DFT results

Within r2SCAN, an O atom (bonded to 2 Ga and 1 Zn; 3.35 Å from the defect) at an O vacancy (charge 0; the missing O was bonded to 2 Ga and 1 Zn; nearest metals Ga at 1.5 Å, Ga at 1.6 Å, Zn at 2.4 Å, Zn at 3.1 Å and Ga at 3.2 Å) in amorphous Ga-Zn oxide (Ga:Zn = 2:1) (remark: not checked against measurements; a learned potential made the glass; with the core hole its sign may differ) is found to have an O 1s binding energy shift in the initial-state approximation, relative to the O mean in the pristine film of -0.02 eV and an initial-state ΔBE(O 1s) vs. the same atom without the defect of -0.26 eV.
An O atom (bonded to 4 Zn; 3.73 Å from the defect) at an O vacancy holding two H (charge +2; as one H on metal and a hydroxyl; the missing O was bonded to 1 Ga and 2 Zn; nearest metals Ga at 1.7 Å, Zn at 2.1 Å, Zn at 2.1 Å, Zn at 2.9 Å and Zn at 3.8 Å) in amorphous Ga-Zn oxide (Ga:Zn = 1:1) was studied in r2SCAN (remark: not checked against measurements; a learned potential made the glass; without the cell's charged background, about 0.2 eV higher per unit of positive charge; with the core hole its sign may differ), where its O 1s binding energy shift in the initial-state approximation, relative to the O mean in the pristine film equals -0.03 eV and its initial-state ΔBE(O 1s) vs. the same atom without the defect equals 0.29 eV.
An O atom (bonded to 2 Ga and 1 Zn; 3.38 Å from the defect) at interstitial H (charge +1; as a hydroxyl; nearest metals Ga at 2.3 Å, In at 2.6 Å, In at 2.7 Å, In at 2.9 Å and In at 2.9 Å) in amorphous In-Ga-Zn-O (In:Ga:Zn = 2:3:1) was studied in r2SCAN (remark: not checked against measurements; a learned potential made the glass; without the cell's charged background, about 0.2 eV higher per unit of positive charge; with the core hole its sign may differ), where its O 1s binding energy shift in the initial-state approximation, relative to the O mean in the pristine film equals 0.05 eV and its initial-state ΔBE(O 1s) vs. the same atom without the defect equals 0.09 eV.
An O atom (bonded to 1 In, 1 Ga and 2 Zn; 3.71 Å from the defect) at an O vacancy with one H 3.0 Å away (charge -1; as H on metal; the missing O was bonded to 1 In and 2 Zn; the metals nearest to the vacant site are In at 1.5 Å, Zn at 1.7 Å, Zn at 2.6 Å, Ga at 3.1 Å and Zn at 3.1 Å) in amorphous In-Ga-Zn oxide (In:Ga:Zn = 1:1:4) was studied in r2SCAN (remark: not checked against measurements; a learned potential made the glass; metals trap two of the electrons, and in HSE06 such forms are almost never as stable as charge +1; without the cell's charged background, about 0.2 eV higher per unit of positive charge; with the core hole its sign may differ), where its O 1s binding energy shift in the initial-state approximation, relative to the O mean in the pristine film equals -0.17 eV and its initial-state ΔBE(O 1s) vs. the same atom without the defect equals 0.01 eV.
An O atom (bonded to 2 Ga and 1 Zn; 2.69 Å from the defect) at an O vacancy with one H 2.2 Å away (charge -1; as H on metal; the missing O was bonded to 2 Ga and 1 Zn; the metals nearest to the vacant site are Ga at 1.4 Å, Ga at 1.6 Å, Zn at 2.4 Å, Ga at 2.7 Å and Zn at 3.1 Å) in amorphous Ga-Zn mixed oxide with a molar Ga-to-Zn ratio of 5:1 was studied in r2SCAN (remark: not checked against measurements; a learned potential made the glass; metals trap two of the electrons; without the cell's charged background, about 0.2 eV higher per unit of positive charge; with the core hole its sign may differ), where its O 1s binding energy shift in the initial-state approximation, relative to the O mean in the pristine film equals -0.34 eV and its initial-state ΔBE(O 1s) vs. the same atom without the defect equals -0.29 eV.
Within r2SCAN, an O atom (bonded to 1 In, 1 Ga and 1 Zn; to 2 In, 1 Ga and 1 Zn without the defect; 2.65 Å from the defect) at an O vacancy holding two H (charge +2; as one H on metal and a hydroxyl; the missing O was bonded to 4 In; nearest metals In at 2.2 Å, In at 2.2 Å, In at 2.5 Å, Zn at 3.0 Å and In at 3.1 Å) in amorphous In-Ga-Zn-O (In:Ga:Zn = 2:1:3) (remark: not checked against measurements; a learned potential made the glass; includes a lasting rearrangement of the glass; without the cell's charged background, about 0.2 eV higher per unit of positive charge; with the core hole its sign may differ) is found to have an O 1s binding energy shift in the initial-state approximation, relative to the O mean in the pristine film of 0.00 eV and an initial-state ΔBE(O 1s) vs. the same atom without the defect of 0.04 eV.
Within r2SCAN, an O atom (bonded to 4 Zn; 3.70 Å from the defect) at an O vacancy with one H 2.3 Å away (charge -1; as H on metal; the missing O was bonded to 1 In and 4 Zn; the metals nearest to the vacant site are Zn at 1.5 Å, Zn at 1.7 Å, Zn at 2.0 Å, Zn at 2.4 Å and In at 2.4 Å) in amorphous In-Zn mixed oxide with a molar In-to-Zn ratio of 1:5 (remark: not checked against measurements; a learned potential made the glass; it may ionize in a larger cell; metals trap two of the electrons, and in HSE06 such forms are almost never as stable as charge +1; without the cell's charged background, about 0.2 eV higher per unit of positive charge; with the core hole its sign may differ) is found to have an O 1s binding energy shift in the initial-state approximation, relative to the O mean in the pristine film of -0.10 eV and an initial-state ΔBE(O 1s) vs. the same atom without the defect of -0.09 eV.
An O atom (bonded to 2 In, 1 Ga and 1 Zn; 3.13 Å from the defect) at an O vacancy holding two H (charge +2; as one H on metal and a hydroxyl; the missing O was bonded to 2 Ga and 1 Zn; nearest metals Ga at 1.8 Å, Zn at 1.9 Å, Ga at 2.8 Å, Ga at 3.2 Å and In at 3.5 Å) in amorphous In-Ga-Zn-O (In:Ga:Zn = 10:1:1) was studied in r2SCAN (remark: not checked against measurements; a learned potential made the glass; without the cell's charged background, about 0.2 eV higher per unit of positive charge; with the core hole its sign may differ), where its O 1s binding energy shift in the initial-state approximation, relative to the O mean in the pristine film equals -0.09 eV and its initial-state ΔBE(O 1s) vs. the same atom without the defect equals -0.02 eV.
Within r2SCAN, an O atom (bonded to 2 In and 2 Zn; 3.72 Å from the defect) at interstitial H (charge +1; as a hydroxyl; nearest metals Zn at 2.3 Å, Zn at 2.3 Å, In at 2.5 Å, In at 2.6 Å and In at 2.7 Å) in amorphous In-Zn mixed oxide with a molar In-to-Zn ratio of 5:1 (remark: not checked against measurements; a learned potential made the glass; without the cell's charged background, about 0.2 eV higher per unit of positive charge; with the core hole its sign may differ) is found to have an O 1s binding energy shift in the initial-state approximation, relative to the O mean in the pristine film of 0.09 eV and an initial-state ΔBE(O 1s) vs. the same atom without the defect of 0.19 eV.
An O atom (bonded to 3 Ga and 1 Zn; 3.49 Å from the defect) at an O vacancy holding two H (charge +2; as one H on metal and a hydroxyl; the missing O was bonded to 3 Ga and 1 Zn; nearest metals Ga at 1.8 Å, Ga at 2.0 Å, Ga at 2.4 Å, Zn at 2.7 Å and Ga at 3.5 Å) in amorphous In-Ga-Zn-O (In:Ga:Zn = 1:4:1) was studied in r2SCAN (remark: not checked against measurements; a learned potential made the glass; without the cell's charged background, about 0.2 eV higher per unit of positive charge; with the core hole its sign may differ), where its O 1s binding energy shift in the initial-state approximation, relative to the O mean in the pristine film equals 0.28 eV and its initial-state ΔBE(O 1s) vs. the same atom without the defect equals 0.14 eV.
Within r2SCAN, an O atom (bonded to 1 Ga and 2 Zn; 3.08 Å from the defect) at an O vacancy holding one H (charge -1; as H on metal; the missing O was bonded to 1 Ga and 3 Zn; nearest metals Ga at 1.7 Å, Zn at 1.8 Å, Zn at 2.3 Å, Zn at 2.6 Å and Zn at 3.1 Å) in amorphous Ga-Zn mixed oxide with a molar Ga-to-Zn ratio of 1:5 (remark: not checked against measurements; a learned potential made the glass; it may ionize in a larger cell; metals trap two of the electrons, and in HSE06 such forms are almost never as stable as charge +1; without the cell's charged background, about 0.2 eV higher per unit of positive charge; with the core hole its sign may differ) is found to have an O 1s binding energy shift in the initial-state approximation, relative to the O mean in the pristine film of -0.22 eV and an initial-state ΔBE(O 1s) vs. the same atom without the defect of 0.08 eV.
Within r2SCAN, an O atom (bonded to 2 Ga; 2.70 Å from the defect) at an O vacancy (charge 0; the missing O was bonded to 3 Ga; nearest metals Ga at 1.6 Å, Ga at 1.6 Å, Ga at 2.7 Å, Ga at 3.1 Å and Ga at 3.6 Å) in amorphous Ga2O3 (remark: not checked against measurements; a learned potential made the glass; with the core hole its sign may differ) is found to have an O 1s binding energy shift in the initial-state approximation, relative to the O mean in the pristine film of -1.12 eV and an initial-state ΔBE(O 1s) vs. the same atom without the defect of -0.36 eV.
Within r2SCAN, an O atom (bonded to 3 Ga; 3.94 Å from the defect) at an O vacancy (charge +2; the missing O was bonded to 1 In and 2 Ga; nearest metals Ga at 2.1 Å, In at 2.3 Å, Ga at 2.4 Å, Ga at 3.0 Å and In at 3.5 Å) in amorphous In-Ga mixed oxide with a molar In-to-Ga ratio of 1:1 (remark: not checked against measurements; a learned potential made the glass; without the cell's charged background, about 0.2 eV higher per unit of positive charge; with the core hole its sign may differ) is found to have an O 1s binding energy shift in the initial-state approximation, relative to the O mean in the pristine film of 0.41 eV and an initial-state ΔBE(O 1s) vs. the same atom without the defect of 0.07 eV.
An O atom (bonded to 3 In; 3.54 Å from the defect) at interstitial H (charge -1; as H on metal; nearest metals Ga at 1.7 Å, In at 1.9 Å, Zn at 2.8 Å, Zn at 2.9 Å and Zn at 3.2 Å) in amorphous In-Ga-Zn-O (In:Ga:Zn = 1:1:2) was studied in r2SCAN (remark: not checked against measurements; a learned potential made the glass; usually not the lowest form at this charge; without the cell's charged background, about 0.2 eV higher per unit of positive charge; with the core hole its sign may differ), where its O 1s binding energy shift in the initial-state approximation, relative to the O mean in the pristine film equals -0.15 eV and its initial-state ΔBE(O 1s) vs. the same atom without the defect equals -0.04 eV.
Within r2SCAN, an O atom (bonded to 4 In; 3.28 Å from the defect) at an O vacancy with one H 3.7 Å away (charge -1; as H on metal; the missing O was bonded to 1 In and 2 Zn; the metals nearest to the vacant site are Zn at 1.7 Å, In at 1.8 Å, Zn at 1.8 Å, Zn at 3.0 Å and In at 3.4 Å) in amorphous In-Zn oxide (In:Zn = 2:1) (remark: not checked against measurements; a learned potential made the glass; it may ionize in a larger cell; metals trap two of the electrons, and in HSE06 such forms are almost never as stable as charge +1; without the cell's charged background, about 0.2 eV higher per unit of positive charge; with the core hole its sign may differ) is found to have an O 1s binding energy shift in the initial-state approximation, relative to the O mean in the pristine film of 0.41 eV and an initial-state ΔBE(O 1s) vs. the same atom without the defect of -0.16 eV.
Within r2SCAN, an O atom (bonded to 3 Ga; to 1 In and 3 Ga without the defect; 3.93 Å from the defect) at an O vacancy (charge +2; the missing O was bonded to 1 In and 2 Ga; nearest metals Ga at 2.5 Å, In at 2.7 Å, In at 3.4 Å, Ga at 3.6 Å and Ga at 3.7 Å) in amorphous In-Ga oxide (In:Ga = 1:5) (remark: not checked against measurements; a learned potential made the glass; includes a lasting rearrangement of the glass; without the cell's charged background, about 0.2 eV higher per unit of positive charge; with the core hole its sign may differ) is found to have an O 1s binding energy shift in the initial-state approximation, relative to the O mean in the pristine film of -0.02 eV and an initial-state ΔBE(O 1s) vs. the same atom without the defect of -0.36 eV.
An O atom (bonded to 1 In and 2 Ga; 3.75 Å from the defect) at interstitial H (charge -1; as H on metal; nearest metals Ga at 1.6 Å, Zn at 1.8 Å, In at 2.5 Å, Zn at 2.7 Å and Ga at 3.1 Å) in amorphous In-Ga-Zn-O (In:Ga:Zn = 4:1:1) was studied in r2SCAN (remark: not checked against measurements; a learned potential made the glass; usually not the lowest form at this charge; includes a lasting rearrangement of the glass; without the cell's charged background, about 0.2 eV higher per unit of positive charge; with the core hole its sign may differ), where its O 1s binding energy shift in the initial-state approximation, relative to the O mean in the pristine film equals 0.31 eV and its initial-state ΔBE(O 1s) vs. the same atom without the defect equals 0.06 eV.
Within r2SCAN, an O atom (bonded to 1 In and 2 Ga; 3.98 Å from the defect) at interstitial H (charge -1; as a hydroxyl; nearest metals Ga at 2.4 Å, In at 2.6 Å, Ga at 2.7 Å, Ga at 2.8 Å and Ga at 3.1 Å) in amorphous In-Ga mixed oxide with a molar In-to-Ga ratio of 1:2 (remark: not checked against measurements; a learned potential made the glass; metals trap two of the electrons, and in HSE06 such forms are almost never as stable as charge +1; includes a lasting rearrangement of the glass; without the cell's charged background, about 0.2 eV higher per unit of positive charge; with the core hole its sign may differ) is found to have an O 1s binding energy shift in the initial-state approximation, relative to the O mean in the pristine film of 0.11 eV and an initial-state ΔBE(O 1s) vs. the same atom without the defect of -0.01 eV.
Within r2SCAN, an O atom (neighbours Ga at 1.89 Å (which has 4 O), Zn at 2.03 Å (4 O), In at 2.23 Å (5 O), In at 2.39 Å (6 O)) in amorphous In-Ga-Zn oxide (In:Ga:Zn = 3:1:1) (defect-free, quenched sample 5) (remark: not checked against measurements; a learned potential made the glass) is found to have an O 1s binding energy shift in the initial-state approximation, relative to the O mean in the pristine film of 0.20 eV.
An O atom (bonded to 2 Ga and 1 Zn; 2.65 Å from the defect) at an O vacancy (charge +2; the missing O was bonded to 1 In and 2 Ga; nearest metals Ga at 2.0 Å, In at 2.4 Å, Ga at 3.0 Å, Ga at 3.1 Å and Ga at 3.2 Å) in amorphous In-Ga-Zn oxide (In:Ga:Zn = 1:2:1) was studied in r2SCAN (remark: not checked against measurements; a learned potential made the glass; without the cell's charged background, about 0.2 eV higher per unit of positive charge; with the core hole its sign may differ), where its O 1s binding energy shift in the initial-state approximation, relative to the O mean in the pristine film equals 0.52 eV and its initial-state ΔBE(O 1s) vs. the same atom without the defect equals 0.26 eV.
An O atom (bonded to 1 In and 3 Zn; 3.65 Å from the defect) at an O vacancy (charge +2; the missing O was bonded to 1 In and 3 Zn; nearest metals Zn at 2.1 Å, Zn at 2.1 Å, In at 2.5 Å, Zn at 2.8 Å and In at 3.3 Å) in amorphous In-Zn oxide (In:Zn = 1:3) was studied in r2SCAN (remark: not checked against measurements; a learned potential made the glass; without the cell's charged background, about 0.2 eV higher per unit of positive charge; with the core hole its sign may differ), where its O 1s binding energy shift in the initial-state approximation, relative to the O mean in the pristine film equals 0.21 eV and its initial-state ΔBE(O 1s) vs. the same atom without the defect equals 0.00 eV.
Within r2SCAN, an O atom (bonded to 2 In and 2 Zn; 3.90 Å from the defect) at interstitial H (charge +1; as a hydroxyl; nearest metals Ga at 2.3 Å, In at 2.7 Å, In at 2.7 Å, In at 2.9 Å and In at 2.9 Å) in amorphous In-Ga-Zn-O (In:Ga:Zn = 3:1:2) (remark: not checked against measurements; a learned potential made the glass; includes a lasting rearrangement of the glass; without the cell's charged background, about 0.2 eV higher per unit of positive charge; with the core hole its sign may differ) is found to have an O 1s binding energy shift in the initial-state approximation, relative to the O mean in the pristine film of 0.13 eV and an initial-state ΔBE(O 1s) vs. the same atom without the defect of 0.16 eV.
Within r2SCAN, an O atom (bonded to 1 In and 3 Zn; 2.59 Å from the defect) at an O vacancy holding one H (charge -1; as H on metal; the missing O was bonded to 1 Ga and 3 Zn; nearest metals Zn at 1.7 Å, Ga at 1.8 Å, Zn at 2.1 Å, Zn at 2.1 Å and Ga at 3.4 Å) in amorphous In-Ga-Zn-O (In:Ga:Zn = 1:3:6) (remark: not checked against measurements; a learned potential made the glass; it may ionize in a larger cell; metals trap two of the electrons, and in HSE06 such forms are almost never as stable as charge +1; without the cell's charged background, about 0.2 eV higher per unit of positive charge; with the core hole its sign may differ) is found to have an O 1s binding energy shift in the initial-state approximation, relative to the O mean in the pristine film of 0.35 eV and an initial-state ΔBE(O 1s) vs. the same atom without the defect of 0.05 eV.
Within r2SCAN, an O atom (bonded to 3 In and 1 Zn; 3.91 Å from the defect) at an O vacancy (charge +2; the missing O was bonded to 1 In, 1 Ga and 2 Zn; nearest metals Zn at 1.9 Å, Ga at 2.2 Å, In at 2.6 Å, Zn at 2.7 Å and Zn at 3.0 Å) in reduced-density amorphous InGaZnO4 (ρ = 4.75 g cm⁻³) (remark: not checked against measurements; a learned potential made the glass; includes a lasting rearrangement of the glass; without the cell's charged background, about 0.2 eV higher per unit of positive charge; with the core hole its sign may differ) is found to have an O 1s binding energy shift in the initial-state approximation, relative to the O mean in the pristine film of 0.15 eV and an initial-state ΔBE(O 1s) vs. the same atom without the defect of 0.15 eV.
Within r2SCAN, an O atom (neighbours Ga at 1.82 Å (which has 4 O), Zn at 1.95 Å (4 O), Ga at 1.98 Å (5 O)) in amorphous In-Ga-Zn oxide (In:Ga:Zn = 3:2:1) (defect-free, quenched sample 6) (remark: not checked against measurements; a learned potential made the glass) is found to have an O 1s binding energy shift in the initial-state approximation, relative to the O mean in the pristine film of -0.03 eV.
An O atom (bonded to 1 In and 3 Zn; 3.21 Å from the defect) at an O vacancy holding one H (charge -1; as H on metal; the missing O was bonded to 1 In and 2 Zn; nearest metals Zn at 1.9 Å, Zn at 2.0 Å, In at 2.4 Å, In at 2.7 Å and Zn at 2.8 Å) in amorphous In-Ga-Zn oxide (In:Ga:Zn = 5:1:6) was studied in r2SCAN (remark: not checked against measurements; a learned potential made the glass; metals trap two of the electrons, and in HSE06 such forms are almost never as stable as charge +1; without the cell's charged background, about 0.2 eV higher per unit of positive charge; with the core hole its sign may differ), where its O 1s binding energy shift in the initial-state approximation, relative to the O mean in the pristine film equals -0.09 eV and its initial-state ΔBE(O 1s) vs. the same atom without the defect equals 0.13 eV.
An O atom (bonded to 2 In and 2 Ga; 3.88 Å from the defect) at two interstitial H from a split H2 (charge 0; as one H on metal and a hydroxyl; the metals nearest to either H are In at 1.9 Å, In at 2.4 Å, Ga at 2.4 Å, In at 2.5 Å and In at 2.9 Å) in amorphous In-Ga mixed oxide with a molar In-to-Ga ratio of 3:1 was studied in r2SCAN (remark: not checked against measurements; a learned potential made the glass; with the core hole its sign may differ), where its O 1s binding energy shift in the initial-state approximation, relative to the O mean in the pristine film equals 0.39 eV and its initial-state ΔBE(O 1s) vs. the same atom without the defect equals -0.09 eV.
An O atom (bonded to 4 Zn; to 3 Zn without the defect; 3.15 Å from the defect) at an O vacancy holding one H (charge +1; as H on metal; the missing O was bonded to 2 Ga and 1 Zn; nearest metals Ga at 2.1 Å, Zn at 2.3 Å, Ga at 2.4 Å, Ga at 3.0 Å and Zn at 3.2 Å) in amorphous Ga-Zn mixed oxide with a molar Ga-to-Zn ratio of 1:2 was studied in r2SCAN (remark: not checked against measurements; a learned potential made the glass; includes a lasting rearrangement of the glass; without the cell's charged background, about 0.2 eV higher per unit of positive charge; with the core hole its sign may differ), where its O 1s binding energy shift in the initial-state approximation, relative to the O mean in the pristine film equals 0.33 eV and its initial-state ΔBE(O 1s) vs. the same atom without the defect equals 0.86 eV.
An O atom (bonded to 2 Ga and 1 Zn; 3.56 Å from the defect) at an O vacancy (charge 0; the missing O was bonded to 2 In, 1 Ga and 1 Zn; nearest metals In at 1.7 Å, In at 1.9 Å, Zn at 2.6 Å, Ga at 3.2 Å and Ga at 3.3 Å) in amorphous In-Ga-Zn-O (In:Ga:Zn = 5:1:3) was studied in r2SCAN (remark: not checked against measurements; a learned potential made the glass; with the core hole its sign may differ), where its O 1s binding energy shift in the initial-state approximation, relative to the O mean in the pristine film equals 0.69 eV and its initial-state ΔBE(O 1s) vs. the same atom without the defect equals -0.02 eV.